First-principles data

CH$_{3}$-functionalized α-cristobalite SiO$_{2}$(101) with 4.9 Si–CH$_{3}$ sites/nm², O atom (in O3; bonded to O, and to Si of the surface) of reacted O3 (turned into CH3O3 (with CH3 from the slab, on Si)), adsorbed at an areal density of 0.61/nm²
functional: PBEsol ΔSCF on r2SCAN+rVV10 geometries
remark: its lab check passed, but had no case like this; other products may be lower; less sure, as electrons probably drifted into a level that the hole pulls down
O 1s binding energy (referenced to the vacuum level of the adsorbate-free surface, calibrated to one measured line): 537.83 eV
binding energy offset of the oxygen 1s photoemission peak from the substrate's own peak: 1.03 eV

OH-terminated amorphous Al$_{2}$O$_{3}$ (7.2 OH nm⁻²), surface O atom (bonded to H and Al, and to Si of the adsorbate; 0.1 Å below the adsorbate-free surface's top heavy atom) beside intact adsorbed SiMeCl3, adsorbed at an areal density of 0.90/nm²
functional: HSE06 ΔSCF on r2SCAN+rVV10 geometries
remark: its lab check passed, but had no case like this; one small patch, and a learned potential made the glass; the surface is metastable, as it has a lower form; at best metastable, as a reacted form is lower; a bond of the surface opens
O 1s binding energy (referenced to the vacuum level of the adsorbate-free surface, calibrated to one measured line): 538.51 eV
binding energy offset of the oxygen 1s photoemission peak from the substrate's own peak: 2.52 eV

hydroxylated monoclinic HfO2(-111), with 2.3 terminal OH and 2.3 bridging OH per nm², surface O atom (bonded to 2 H and Hf; donating 2 H bonds to O; 0.1 Å above the adsorbate-free surface's top heavy atom) beside reacted acetylacetone (enol) (split into C5H7O2 (on Hf) and H (on O)), coverage 0.76 per nm²
functional: r2SCAN ΔSCF on r2SCAN+rVV10 geometries
remark: its lab check passed, but had no case like this; other products may be lower
O 1s binding energy (referenced to the vacuum level of the adsorbate-free surface, calibrated to one measured line): 538.26 eV
binding energy offset of the oxygen 1s photoemission peak from the substrate's own peak: 3.06 eV
initial-state term of ΔE$_{B}$(O 1s) relative to the substrate line: 1.36 eV
final-state relaxation term in BE(O 1s) − BE(substrate O 1s): 1.70 eV